Calculated properties

compound & space group & functional & remark & energy of formation [eV per atom] \\
\hline
rhombohedral Nb$_2$Ru$_3$Sn$_2$ & R3m, rhombohedral & mBEEF & - & -0.43 \\
monoclinic ordered Ta$_{0.5}$Nb$_{0.5}$As$_{0.25}$P$_{0.75}$ & Cm, monoclinic & SOGGA & - & -0.99 \\
Al4PAs2Sb & P-4m2 & PET-OMat-S (machine-learned potential) & - & -0.40 \\
monoclinic TaTi$_3$Si$_4$ & Pm, monoclinic & HSE06 hybrid DFT & - & -0.76 \\
rhombohedral Cd$_2$AlBiO$_6$ & R3, rhombohedral & r2SCAN meta-GGA & - & -1.67 \\
In2GaAlSb4 & R3m & r²SCAN+SOC & - & -0.23 \\
rhombohedral ordered K$_{0.5}$Na$_{0.5}$F & R-3m, rhombohedral & DFT-LDA & - & -2.76 \\
Mo4Se7S & Cm & r2SCAN meta-GGA & doubtful: it includes the strain energy of another functional's geometry & -0.67 \\
monoclinic Ca$_3$Ga$_2$Sb$_4$ & C2/c, monoclinic & DFT (PBEsol) & - & -0.63 \\
tetragonal InRh$_2$Si & P4/mmm, tetragonal & rSCAN & - & -0.63 \\
tetragonal LaTi$_2$Si$_4$ & I4/mmm, tetragonal & PET-OMat-S (machine-learned potential) & - & -0.54 \\
HfTi2S3 & P-62c & SCAN & doubtful: it includes the strain energy of another functional's geometry & -1.66 \\
rhombohedral ordered Ge$_{0.4}$Sn$_{0.6}$ & R3m, rhombohedral & DFT (PBEsol) & - & 0.04 \\
InGa3As4 & Pm & SG4 & - & -0.22 \\
rhombohedral diyttrium triselenide & R-3c, rhombohedral & r²SCAN+SOC & - & -2.18 \\
orthorhombic Ta$_3$MoRu$_4$Au$_4$ & Imm2, orthorhombic & DFT (PBEsol) & - & -0.07 \\
hexagonal CaAuAs & P6$_3$mc, hexagonal & HSE06 hybrid DFT & doubtful: it includes the strain energy of another functional's geometry & -0.94 \\
trigonal Ga$_2$AlAsBi$_2$ & P3m1, trigonal & PET-MAD-S 1.6 (machine-learned potential) & - & -0.11 \\
tetragonal Ba$_4$Ca$_2$HfO$_8$ & I4/mmm, tetragonal & DFT (PBEsol) & - & -2.83 \\
Ca2CN2I2 & C2/m & DFT (PBEsol) & - & -1.32 \\
MgLaSn & P63/mmc & optB88-vdW & doubtful: it includes the strain energy of another functional's geometry & -0.55 \\
monoclinic KNaTeBr$_4$Cl$_2$ & C2, monoclinic & rSCAN & doubtful: it includes the strain energy of another functional's geometry & -1.24 \\
rhombohedral Pd$_2$Ag$_3$ & R-3m, rhombohedral & DFT (PBEsol) & - & -0.05 \\
tetragonal YTi$_2$Al$_4$ & I4/mmm, tetragonal & TPSS & - & -0.44 \\
Mn4Al3GaGe4 & I4mm & PET-OMat-S (machine-learned potential) & - & -0.20 \\
trigonal SrLaPt$_2$Sb$_2$ & P-3m1, trigonal & OFR2 & - & -1.15 \\
tetragonal AlB$_4$P$_4$Sb & I-4, tetragonal & r2SCAN meta-GGA & - & -0.25 \\
orthorhombic Ba$_6$PtAg & Amm2, orthorhombic & PET-OMat-S (machine-learned potential) & - & -0.29 \\
tetragonal Ag$_2$CdS$_4$ & I4$_1$/a, tetragonal & DFT-LDA & - & -0.15 \\
In5N2PSbAs & Cm & HSE06 hybrid DFT & - & 0.04 \\
trigonal Ga$_3$AsSb$_2$ & P3m1, trigonal & HSE06 hybrid DFT & doubtful: it includes the strain energy of another functional's geometry & -0.29 \\
trigonal Bi$_2$H$_2$ClI$_3$ & P3m1, trigonal & rVV10 & - & -0.41 \\